Simulation summary

Q: What does RPBE//rev-vdW-DF2 give for the reaction Rh(hfac)(CO)2* → Rh(hfac)(CO)* + CO* on Rh(211) precovered with 10.1 H per nm² (1.78 nm² cell, hfac: hexafluoroacetylacetonate)?
A: The E_a,app (from the gas-phase reactant) is 0.26 eV.

Q: What does r²SCAN+rVV10//rev-vdW-DF2 give for the reaction Ru(acac)2(CO)2* → Ru(acac)(CO)2* + acac* on Ru(0001) precovered with 5.0 O per nm² (1.59 nm² cell, acac: acetylacetonate) (remark: the same calculation in rev-vdW-DF2 missed its lab check on clean surfaces' barriers; a lower path may have been missed; any barrier to entering the layer is left out; DFT didn't follow the whole path)?
A: The E_a,app (from the gas-phase reactant) is -2.55 eV.

Task: estimate the optB88-vdW//rev-vdW-DF2 result for dissociation of one (CH3)3CN ligand from adsorbed Mo((CH3)3CN)2(N(CH3)2)2, giving Mo((CH3)3CN)(N(CH3)2)2* and (CH3)3CN*, on Mo(110) at a CO precoverage of 4.6 nm⁻² (1.75 nm² of surface per periodic cell) (remark: the same calculation in rev-vdW-DF2 missed its lab check on clean surfaces' barriers; any barrier to entering the layer is left out).
Answer: E_a,app (from the gas-phase reactant) -4.32 eV

Task: estimate the RPBE//rev-vdW-DF2 result for the reaction SiH3N(CH3)2* → N(CH3)2* + SiH3* on Si-terminated CoSi2(111) precovered with 4.0 (Cp) per nm² (1.49 nm² cell) (remark: the layer has a lower arrangement that the search missed; the barrier may be too high, as the path starts above the reactants' lowest state; the barrier may be too low, as DFT didn't follow the whole path).
Answer: E_a,app (from the gas-phase reactant) 3.07 eV

Task: estimate the rev-vdW-DF2 result for the reaction MoO2Br2* → MoOBr2* + O* on Si-terminated tetragonal MoSi2(112) precovered with 4.0 N(CH3)2 per nm² (1.24 nm² cell) (remark: this method missed its lab check on clean surfaces' barriers; the surface itself rearranges; any barrier to entering the layer is left out).
Answer: E_a,app (from the gas-phase reactant) -2.25 eV

Task: estimate the optB88-vdW//rev-vdW-DF2 result for the reaction NiCp(NO)* → Ni(cyclo[CCHCHCHCH])(NO)* + H* on Si-terminated NiSi2(111) precovered with 7.8 Cl per nm² (1.15 nm² of surface per periodic cell) (remark: the same calculation in rev-vdW-DF2 missed its lab check on clean surfaces' barriers; the surface itself rearranges; the layer rearranges into a higher form than its reference, and a lower one may exist; any barrier to entering the layer is left out).
Answer: E_a,app (from the gas-phase reactant) 1.89 eV

Task: estimate the optB88-vdW//rev-vdW-DF2 result for the elementary step Ir(acac)(CO)2(ads) → Ir(acac)(CO)(ads) + CO(ads) on NH-precovered Ir(211) (7.7 NH/nm²) (1.82 nm² cell, acac: acetylacetonate) (remark: the same calculation in rev-vdW-DF2 missed its lab check on clean surfaces' barriers; the barrier may be far too high, as the path may not begin at the reactant's lowest pose; the surface itself rearranges; the layer rearranges into a higher form than its reference, and a lower one may exist).
Answer: E_a,app (from the gas-phase reactant) -1.37 eV and transition-state energy relative to that on the clean surface, both referenced to the gas phase 2.86 eV

Task: estimate the rev-vdW-DF2 result for the reaction SiH3N(CH3)2* → SiH2N(CH3)2* + H* on Si-terminated IrSi(011) (axes b < a < c) precovered with 3.8 N(CH3)2 per nm² (1.57 nm² cell) (remark: this method missed its lab check on clean surfaces' barriers; the layer rearranges into a higher form than its reference, and a lower one may exist; any barrier to entering the layer is left out).
Answer: E_a,app (from the gas-phase reactant) -0.20 eV

Task: estimate the optB88-vdW//rev-vdW-DF2 result for the reaction Rh(CH2CHCH2)(CO)2* → Rh(CO)2* + CH2CHCH2* on Si-terminated MnP-type RhSi(011) (axes b < a < c) precovered with 12.6 H per nm² (1.58 nm² of surface per periodic cell) (remark: the same calculation in rev-vdW-DF2 missed its lab check on clean surfaces' barriers; the surface itself rearranges; the layer rearranges into a higher form than its reference, and a lower one may exist; only an estimate, as no saddle converged).
Answer: E_a,app (from the gas-phase reactant) -1.09 eV and transition-state energy relative to that on the clean surface, both referenced to the gas phase 1.58 eV

Q: What does r²SCAN+rVV10//rev-vdW-DF2 give for MoBr4* → MoBr3* + Br* over Si-terminated Mo3Si(110) in the presence of 3.7 N(CH3)2 per nm² (1.35 nm² of surface per periodic cell) (remark: the same calculation in rev-vdW-DF2 missed its lab check on clean surfaces' barriers; the layer rearranges into a higher form than its reference, and a lower one may exist; the search may have missed a lower arrangement of the layer; any barrier to entering the layer is left out)?
A: The E_a,app (from the gas-phase reactant) is -2.01 eV.

Task: estimate the optB88-vdW//rev-vdW-DF2 result for the WF6* → WF5* + F* step on Si-terminated t-WSi2(112) at a N(CH3)2 precoverage of 3.2 nm⁻² (1.24 nm² of surface per periodic cell) (remark: the same calculation in rev-vdW-DF2 missed its lab check on clean surfaces' barriers; any barrier to entering the layer is left out).
Answer: E_a,app (from the gas-phase reactant) -0.97 eV

Q: What does RPBE//rev-vdW-DF2 give for AlH(CH3)2* → Al(CH3)2* + H* over Al-terminated Al3Ti(110) in the presence of 3.6 CH3CH(CH3)O per nm² (1.4 nm² of surface per periodic cell) (remark: the layer rearranges into a higher form than its reference, and a lower one may exist; the barrier may be too low, as DFT didn't follow the whole path)?
A: The E_a,app (from the gas-phase reactant) is 1.50 eV.

Task: estimate the r²SCAN+rVV10//rev-vdW-DF2 result for the dissociation of adsorbed SiH3Cl into adsorbed SiH3 and Cl on the Br-covered, Si-terminated TaSi2(10-12) surface (7.9 Br nm⁻²) (1.53 nm² of surface per periodic cell) (remark: the same calculation in rev-vdW-DF2 missed its lab check on clean surfaces' barriers; the layer has a lower arrangement that the search missed; the surface itself rearranges; the layer rearranges into a higher form than its reference, and a lower one may exist; may include a further rebuilding of the surface).
Answer: E_a,app (from the gas-phase reactant) 1.76 eV